Computed values

When the 96 O atoms in amorphous InGaZnO4 cooled from the melt at 270 K/ps (pristine structure from quench run 2) is calculated with r2SCAN (remark: not checked against measurements; a learned potential made the glass), the initial-state σ(ΔE_B) of O 1s across atoms is 0.38 eV, the initial-state min(E_B) − ⟨E_B⟩ for O 1s is -0.80 eV and the highest initial-state O 1s core-level shift (CLS) with respect to the atoms' mean binding energy is 0.89 eV.